Simulation summary

BaCuO2 (space group Cmcm) | r²SCAN+U | density 5.86 g/cm^3 | energy relative to competing phases -25 meV per atom
CdIn2GeAs4 (space group I-4, tetragonal), (102) face | r²SCAN+rVV10 | γ_surf 0.68 J/m²
ZnIn2Ga2As4Te (space group Cm) | r²SCAN+rVV10 | formation energy per atom -0.40 eV per atom
ordered PbTe0.5S0.5 (space group Pmn21, orthorhombic), temperature: 900, bands: hse06, carriers: holes, doping: 19 | perturbation theory (r²SCAN) | high-frequency dielectric constant used as input to AMSET 16.8
Bi5Ir2O12 (space group C2/m) | DFT (r2SCAN) | bandwidth of hyperbolic dispersion 0.34 eV | chroma 7 | CIE L* 51 | a* 4 | b* color value (+ yellow, − blue) -5 | flat-surface absorptance averaged over the solar spectrum 75 %
Ba2SrNi3O9 (space group R-3c, rhombohedral) | r²SCAN+U+rVV10 | mean atomic volume 12.2 Å^3/atom
Cu3In (space group Fm-3m) | DFT (LDA) | density 9.67 g/cm^3 | energy relative to competing phases 58 meV per atom | N(EF) 0.26 per eV per atom
BeAlB3O7 (space group P-43m), temperature: 300 | DFT (r2SCAN) | c-axis phonon thermal conductivity κph at T = 300 K (Boltzmann transport equation, r²SCAN meta-GGA) 57.93 W/mK